DFT results

Formula & System & Functional & Remark & Energy from the valence band maximum to the vacuum level (average of both surfaces) [eV] & E_vac − E_CBM averaged over both faces [eV] & Theoretical E_gap (counting any surface states) [eV] \\
\hline
a free-standing (100) film of 3 cation layers cut from tetragonal (P42/nmc) HfO2 & indexed on a 3.6 × 3.6 × 5.2 Å cell, bare & r2SCAN+rVV10 & not checked against measurements; the film left that phase as it relaxed, and what it became depends on the search; the k-mesh can miss a band edge & 7.07 & 2.96 & 4.11 \\